Computed values

formula & space group & system & theory & remark & result \\
\hline
CoSi2 & Fm-3m & free-standing 1.84 nm thick (111) film, 18 atomic layers, both faces Si-terminated and cut 0.77 Å above the next Co layer, with 8.2 H atoms/nm² adsorbed in an ordered layer on the top face, 300 K, current along [1-21] & PBEsol on rescaled r2SCAN geometries & not checked against measurements & width-normalized ballistic conductance 16.2 G₀/nm; area-specific ballistic conductance G$_{bal}$/A 0.683 ×10¹⁵ S/m²; specific ballistic conductance (G/A) divided by its bulk value 0.834; electrical conductivity normalized to the bulk value for the same constant relaxation time 0.673; fraction of the adsorbate-free film's ballistic conductance along the same lattice direction 0.842 \\
ruthenium aluminide & Pm$\bar{3}$m, no. 221 & free-standing (111) slab, 1.12 nm thick,, 13 atomic layers, Al-terminated on both sides, T = 300 K, transport along [10$\bar{1}$] & DFT-r2SCAN & not checked against measurements & width-normalized ballistic conductance 10.8 G₀/nm; area-specific ballistic conductance G$_{bal}$/A 0.745 ×10¹⁵ S/m²; specific ballistic conductance (G/A) divided by its bulk value 0.547; electrical conductivity normalized to the bulk value for the same constant relaxation time 0.243 \\
copper & Fm$\bar{3}$m, no. 225 & free-standing (111) slab, 3.1 nm thick,, 15-atomic-layer slab, ordered H adsorption on the top side at a coverage of 9 × 10¹⁴ atoms/cm², conduction along [1$\bar{2}$1] at 300 K & RPBE on rescaled r2SCAN geometries & not checked against measurements & ballistic conductance per unit width at E − E$_F$ = -0.2 eV 36.4 G₀/nm; ballistic conductance per unit width at E − E$_F$ = -0.1 eV 35.8 G₀/nm; ballistic conductance per unit width at E − E$_F$ = +0.1 eV 33.7 G₀/nm; ballistic conductance per unit width at E − E$_F$ = +0.2 eV 33.6 G₀/nm \\
cobalt aluminide & Pm$\bar{3}$m, no. 221 & free-standing (110) slab, 1.8 nm thick,, 9-monolayer film, J ∥ [001], 300 K & RPBE on rescaled PBEsol geometries & not checked against measurements & ballistic conductance per unit width at E − E$_F$ = -0.2 eV 14.5 G₀/nm; ballistic conductance per unit width at E − E$_F$ = -0.1 eV 13.7 G₀/nm; ballistic conductance per unit width at E − E$_F$ = +0.1 eV 13.9 G₀/nm; ballistic conductance per unit width at E − E$_F$ = +0.2 eV 15.1 G₀/nm \\
niobium arsenide & I4$_1$md, no. 109 & free-standing (001) slab, 1.18 nm thick,, at 300 K, transport along the less conducting in-plane <100> axis, 8 atomic planes, top and bottom surfaces differ, upper one terminated by Nb & PBEsol on rescaled r2SCAN geometries & not checked against measurements & ballistic conductance per unit width at E − E$_F$ = -0.2 eV 7.18 G₀/nm; ballistic conductance per unit width at E − E$_F$ = -0.1 eV 6.30 G₀/nm; ballistic conductance per unit width at E − E$_F$ = +0.1 eV 4.91 G₀/nm; ballistic conductance per unit width at E − E$_F$ = +0.2 eV 3.83 G₀/nm \\
MoP & P-6m2 & free-standing 1.75 nm thick (0001) film, 11 atomic layers, both faces Mo-terminated, with 5.5 O atoms/nm² adsorbed in an ordered layer on the top face, 300 K, current along [1-100] & DFT-r2SCAN & not checked against measurements & ballistic conductance per unit width at E − E$_F$ = -0.2 eV 12.0 G₀/nm; ballistic conductance per unit width at E − E$_F$ = -0.1 eV 11.8 G₀/nm; ballistic conductance per unit width at E − E$_F$ = +0.1 eV 11.5 G₀/nm; ballistic conductance per unit width at E − E$_F$ = +0.2 eV 11.9 G₀/nm \\
tungsten carbide & P$\bar{6}$m2, no. 187 & free-standing (11$\bar{2}$0) slab, 1.17 nm thick,, 8-monolayer film, J ∥ [1$\bar{1}$00], 300 K & DFT-r2SCAN & not checked against measurements; magnetic here, unlike the bulk, perhaps spuriously; functionals differ widely on its moments & width-normalized ballistic conductance 4.22 G₀/nm; area-specific ballistic conductance G$_{bal}$/A 0.280 ×10¹⁵ S/m²; specific ballistic conductance (G/A) divided by its bulk value 1.06; electrical conductivity normalized to the bulk value for the same constant relaxation time 0.796; majority-spin fraction of the ballistic conductance 56 % \\
platinum & Fm$\bar{3}$m, no. 225 & free-standing (111) slab, 0.9 nm thick,, 4-monolayer film, J ∥ [10$\bar{1}$], 300 K & r2SCAN on rescaled PBEsol geometries & not checked against measurements & width-normalized ballistic conductance 21.8 G₀/nm; area-specific ballistic conductance G$_{bal}$/A 1.86 ×10¹⁵ S/m²; specific ballistic conductance (G/A) divided by its bulk value 0.913; electrical conductivity normalized to the bulk value for the same constant relaxation time 0.776 \\
TaN & P-6m2 & free-standing 1.76 nm thick (11-20) film, 12 atomic layers, 300 K, current along [0001] & DFT-r2SCAN & not checked against measurements; magnetic here, unlike the bulk, perhaps spuriously & ballistic conductance per unit width at E − E$_F$ = -0.2 eV 5.81 G₀/nm; ballistic conductance per unit width at E − E$_F$ = -0.1 eV 5.94 G₀/nm; ballistic conductance per unit width at E − E$_F$ = +0.1 eV 6.19 G₀/nm; ballistic conductance per unit width at E − E$_F$ = +0.2 eV 5.22 G₀/nm \\
copper dialuminide & I4/mcm, no. 140 & free-standing (110) slab, 0.71 nm thick,, 7 atomic planes, Al termination top and bottom, bulk-truncated d$_{12}$(Al–Cu) = 0.77 Å, 300 K, I ∥ [1$\bar{1}$$\bar{1}$] & DFT-r2SCAN & not checked against measurements & width-normalized ballistic conductance 9.53 G₀/nm; area-specific ballistic conductance G$_{bal}$/A 1.05 ×10¹⁵ S/m²; specific ballistic conductance (G/A) divided by its bulk value 1.09; electrical conductivity normalized to the bulk value for the same constant relaxation time 1.01 \\
cobalt monosilicide & P2$_1$3, no. 198 & free-standing (100) slab, 0.22 nm thick,, 4-atomic-layer slab, Co/Si termination on both sides, each cleaved 0.87 Å above the next Co/Si layer, in-plane current along the more conductive <100> direction at 300 K & PBEsol on rescaled r2SCAN geometries & not checked against measurements; the relaxation wasn't fully converged; functionals differ widely on its moments & width-normalized ballistic conductance 3.05 G₀/nm; area-specific ballistic conductance G$_{bal}$/A 1.08 ×10¹⁵ S/m²; specific ballistic conductance (G/A) divided by its bulk value 14.3; electrical conductivity normalized to the bulk value for the same constant relaxation time 34.8; majority-spin fraction of the ballistic conductance 44 % \\
Nb & Im-3m & free-standing 1.41 nm thick (110) film, 6 atomic layers, 300 K, current along [001] & DFT-r2SCAN & not checked against measurements & width-normalized ballistic conductance 29.5 G₀/nm; area-specific ballistic conductance G$_{bal}$/A 1.62 ×10¹⁵ S/m²; specific ballistic conductance (G/A) divided by its bulk value 0.850; electrical conductivity normalized to the bulk value for the same constant relaxation time 0.787 \\
niobium phosphide & I4$_1$md, no. 109 & free-standing (112) slab, 0.66 nm thick,, 6 atomic layers thick, inequivalent surfaces, Nb termination on top, current in the [1$\bar{1}$0] direction at 300 K & PBEsol on rescaled r2SCAN geometries & not checked against measurements; functionals differ widely on its moments & width-normalized ballistic conductance 4.65 G₀/nm; area-specific ballistic conductance G$_{bal}$/A 0.554 ×10¹⁵ S/m²; specific ballistic conductance (G/A) divided by its bulk value 7.69; electrical conductivity normalized to the bulk value for the same constant relaxation time 3.15 \\
Mo2N & I41/amd & free-standing 0.64 nm thick (100) film, 3 atomic layers, 300 K, current along [001] & PBEsol on rescaled r2SCAN geometries & not checked against measurements & ballistic conductance per unit width at E − E$_F$ = -0.2 eV 3.88 G₀/nm; ballistic conductance per unit width at E − E$_F$ = -0.1 eV 4.07 G₀/nm; ballistic conductance per unit width at E − E$_F$ = +0.1 eV 3.64 G₀/nm; ballistic conductance per unit width at E − E$_F$ = +0.2 eV 5.60 G₀/nm \\
PtAl & P2$_1$3, no. 198 & free-standing (110) slab, 0.34 nm thick,, 6 atomic layers thick, Al outermost and Al/Pt second on each side, 0.65 Å apart before relaxation, current in the [1$\bar{1}$0] direction at 300 K & DFT-r2SCAN & not checked against measurements & width-normalized ballistic conductance 2.37 G₀/nm; area-specific ballistic conductance G$_{bal}$/A 0.532 ×10¹⁵ S/m²; specific ballistic conductance (G/A) divided by its bulk value 2.71; electrical conductivity normalized to the bulk value for the same constant relaxation time 2.09 \\
Au & Fm-3m & free-standing 0.41 nm thick (100) film, 2 atomic layers, 300 K, current along [011] & DFT-r2SCAN & not checked against measurements & ballistic conductance per unit width at E − E$_F$ = -0.2 eV 5.07 G₀/nm; ballistic conductance per unit width at E − E$_F$ = -0.1 eV 5.18 G₀/nm; ballistic conductance per unit width at E − E$_F$ = +0.1 eV 5.37 G₀/nm; ballistic conductance per unit width at E − E$_F$ = +0.2 eV 5.47 G₀/nm \\
molybdenum & Im$\bar{3}$m, no. 229 & free-standing (100) slab, 0.63 nm thick,, 4-atomic-layer slab, ordered F adsorption on the top side at a coverage of 10.1 × 10¹⁴ atoms/cm², conduction along [001] at 300 K & RPBE on rescaled r2SCAN geometries & not checked against measurements & ballistic conductance per unit width at E − E$_F$ = -0.2 eV 8.04 G₀/nm; ballistic conductance per unit width at E − E$_F$ = -0.1 eV 7.26 G₀/nm; ballistic conductance per unit width at E − E$_F$ = +0.1 eV 6.90 G₀/nm; ballistic conductance per unit width at E − E$_F$ = +0.2 eV 6.95 G₀/nm \\
scandium trialuminide & Pm$\bar{3}$m, no. 221 & free-standing (100) slab, 0.61 nm thick,, 3 atomic layers thick, Al-terminated top and bottom, top side covered with 6 ordered H adatoms per nm², current in the [011] direction at 300 K & DFT-r2SCAN & not checked against measurements & ballistic conductance per unit width at E − E$_F$ = -0.2 eV 5.48 G₀/nm; ballistic conductance per unit width at E − E$_F$ = -0.1 eV 5.35 G₀/nm; ballistic conductance per unit width at E − E$_F$ = +0.1 eV 5.28 G₀/nm; ballistic conductance per unit width at E − E$_F$ = +0.2 eV 4.80 G₀/nm \\
TiSi2 & Fddd & free-standing 1.7 nm thick (001) film, with a the shortest axis and c the longest, 8 atomic layers, with 5.1 N atoms/nm² adsorbed in an ordered layer on the top face, 300 K, current along [1-10] & DFT-r2SCAN & not checked against measurements; magnetic here, unlike the bulk, perhaps spuriously; functionals differ widely on its moments & ballistic conductance per unit width at E − E$_F$ = -0.2 eV 10.8 G₀/nm; ballistic conductance per unit width at E − E$_F$ = -0.1 eV 10.0 G₀/nm; ballistic conductance per unit width at E − E$_F$ = +0.1 eV 9.50 G₀/nm; ballistic conductance per unit width at E − E$_F$ = +0.2 eV 9.99 G₀/nm \\
RhAl & Pm-3m & free-standing 0.63 nm thick (110) film, 3 atomic layers, 300 K, current along [1-10] & RPBE on rescaled r2SCAN geometries & not checked against measurements & ballistic conductance per unit width at E − E$_F$ = -0.2 eV 4.37 G₀/nm; ballistic conductance per unit width at E − E$_F$ = -0.1 eV 4.96 G₀/nm; ballistic conductance per unit width at E − E$_F$ = +0.1 eV 6.14 G₀/nm; ballistic conductance per unit width at E − E$_F$ = +0.2 eV 7.29 G₀/nm \\
rhodium & Fm$\bar{3}$m, no. 225 & free-standing (110) slab, 1.21 nm thick,, 9-monolayer film, J ∥ [001], 300 K & RPBE on rescaled r2SCAN geometries & not checked against measurements; functionals differ widely on its moments & ballistic conductance per unit width at E − E$_F$ = -0.2 eV 19.4 G₀/nm; ballistic conductance per unit width at E − E$_F$ = -0.1 eV 21.9 G₀/nm; ballistic conductance per unit width at E − E$_F$ = +0.1 eV 25.0 G₀/nm; ballistic conductance per unit width at E − E$_F$ = +0.2 eV 26.8 G₀/nm \\
ruthenium & P6$_3$/mmc, no. 194 & free-standing (11$\bar{2}$0) slab, 0.95 nm thick,, 7-monolayer film, J ∥ [1$\bar{1}$00], 300 K & PBEsol on rescaled r2SCAN geometries & not checked against measurements; functionals differ widely on its moments & width-normalized ballistic conductance 10.1 G₀/nm; area-specific ballistic conductance G$_{bal}$/A 0.827 ×10¹⁵ S/m²; specific ballistic conductance (G/A) divided by its bulk value 0.584; electrical conductivity normalized to the bulk value for the same constant relaxation time 0.212; majority-spin fraction of the ballistic conductance 49 % \\
IrAl & Pm$\bar{3}$m, no. 221 & free-standing (110) slab, 1.06 nm thick,, 5-atomic-layer slab, ordered N adsorption on the top side at a coverage of 7.9 × 10¹⁴ atoms/cm², conduction along [1$\bar{1}$0] at 300 K & RPBE on rescaled r2SCAN geometries & not checked against measurements & ballistic conductance per unit width at E − E$_F$ = -0.2 eV 7.36 G₀/nm; ballistic conductance per unit width at E − E$_F$ = -0.1 eV 6.69 G₀/nm; ballistic conductance per unit width at E − E$_F$ = +0.1 eV 5.01 G₀/nm; ballistic conductance per unit width at E − E$_F$ = +0.2 eV 4.51 G₀/nm \\
NiSi2 & Fm-3m & free-standing 1.24 nm thick (111) film, 12 atomic layers, both faces Si-terminated and cut 0.78 Å above the next Ni layer, with 8 Cl atoms/nm² adsorbed in an ordered layer on the top face, 300 K, current along [1-21] & RPBE on rescaled r2SCAN geometries & not checked against measurements & ballistic conductance per unit width at E − E$_F$ = -0.2 eV 8.29 G₀/nm; ballistic conductance per unit width at E − E$_F$ = -0.1 eV 7.57 G₀/nm; ballistic conductance per unit width at E − E$_F$ = +0.1 eV 8.43 G₀/nm; ballistic conductance per unit width at E − E$_F$ = +0.2 eV 8.80 G₀/nm \\
Co & P63/mmc & free-standing 0.4 nm thick (0001) film, 2 atomic layers, 300 K, current along [1-100] & DFT-PBEsol & not checked against measurements & ballistic conductance per unit width at E − E$_F$ = -0.2 eV 7.14 G₀/nm; ballistic conductance per unit width at E − E$_F$ = -0.1 eV 6.92 G₀/nm; ballistic conductance per unit width at E − E$_F$ = +0.1 eV 6.28 G₀/nm; ballistic conductance per unit width at E − E$_F$ = +0.2 eV 6.03 G₀/nm \\
silver & Fm$\bar{3}$m, no. 225 & free-standing (100) slab, 3.08 nm thick,, 15-monolayer film, J ∥ [001], 300 K & RPBE on rescaled r2SCAN geometries & not checked against measurements & width-normalized ballistic conductance 31.8 G₀/nm; area-specific ballistic conductance G$_{bal}$/A 0.779 ×10¹⁵ S/m²; specific ballistic conductance (G/A) divided by its bulk value 0.948; electrical conductivity normalized to the bulk value for the same constant relaxation time 0.916 \\
Ru$_2$Si & Pnma, no. 62 & free-standing (010) slab, 0.4 nm thick,, 2-monolayer film, J ∥ [001], 300 K & RPBE on rescaled r2SCAN geometries & not checked against measurements; very sensitive to the Fermi level & width-normalized ballistic conductance 1.80 G₀/nm; area-specific ballistic conductance G$_{bal}$/A 0.345 ×10¹⁵ S/m²; specific ballistic conductance (G/A) divided by its bulk value 0.647; electrical conductivity normalized to the bulk value for the same constant relaxation time 0.496 \\
RhSi & P213 & free-standing 0.81 nm thick (111) film, 12 atomic layers, unlike faces with the top one Rh-terminated and cut 0.81 Å above the next Si layer, 300 K, current along [10-1] & PBEsol on rescaled r2SCAN geometries & not checked against measurements; very sensitive to the Fermi level & width-normalized ballistic conductance 2.75 G₀/nm; area-specific ballistic conductance G$_{bal}$/A 0.264 ×10¹⁵ S/m²; specific ballistic conductance (G/A) divided by its bulk value 2.62; electrical conductivity normalized to the bulk value for the same constant relaxation time 1.33 \\
nickel monoaluminide & Pm$\bar{3}$m, no. 221 & free-standing (100) slab, 3 nm thick,, 21 atomic layers, Al-terminated on both sides, T = 300 K, transport along [011] & RPBE on rescaled r2SCAN geometries & not checked against measurements & width-normalized ballistic conductance 38.9 G₀/nm; area-specific ballistic conductance G$_{bal}$/A 0.984 ×10¹⁵ S/m²; specific ballistic conductance (G/A) divided by its bulk value 0.987; electrical conductivity normalized to the bulk value for the same constant relaxation time 0.968 \\
molybdenum disilicide & I4/mmm, no. 139 & free-standing (110) slab, 0.68 nm thick,, 3-atomic-layer slab, ordered N adsorption on the top side at a coverage of 5.6 × 10¹⁴ atoms/cm², conduction along [1$\bar{1}$$\bar{1}$] at 300 K & PBEsol on rescaled r2SCAN geometries & not checked against measurements & ballistic conductance per unit width at E − E$_F$ = -0.2 eV 4.46 G₀/nm; ballistic conductance per unit width at E − E$_F$ = -0.1 eV 4.68 G₀/nm; ballistic conductance per unit width at E − E$_F$ = +0.1 eV 3.29 G₀/nm; ballistic conductance per unit width at E − E$_F$ = +0.2 eV 2.79 G₀/nm \\
tantalum phosphide & I4$_1$md, no. 109 & free-standing (001) slab, 1.14 nm thick,, at 300 K, transport along the less conducting in-plane <100> axis, 8 atomic planes, top and bottom surfaces differ, upper one terminated by Ta & PBEsol + non-self-consistent spin-orbit coupling on rescaled r2SCAN geometries & not checked against measurements; functionals differ widely on its moments & width-normalized ballistic conductance 6.36 G₀/nm; area-specific ballistic conductance G$_{bal}$/A 0.435 ×10¹⁵ S/m²; specific ballistic conductance (G/A) divided by its bulk value 12.2; electrical conductivity normalized to the bulk value for the same constant relaxation time 8.01 \\
niobium disilicide & P6$_2$22, no. 180 & free-standing (0001) slab, 0.88 nm thick,, 4-monolayer film, J ∥ [10$\bar{1}$0], 300 K & RPBE on rescaled r2SCAN geometries & not checked against measurements & width-normalized ballistic conductance 6.90 G₀/nm; area-specific ballistic conductance G$_{bal}$/A 0.604 ×10¹⁵ S/m²; specific ballistic conductance (G/A) divided by its bulk value 1.76; electrical conductivity normalized to the bulk value for the same constant relaxation time 1.53 \\